Computed values

Task: estimate the PET-MAD-S 1.6 (machine-learned potential) result for monoclinic ordered Ga0.25Al0.75N [Pm] (-3% [100] uniaxial strain, lateral dimensions fixed).
Answer: energy relative to the unstrained cell 11.24 meV/atom and uniaxial stress, positive in tension -11.30 GPa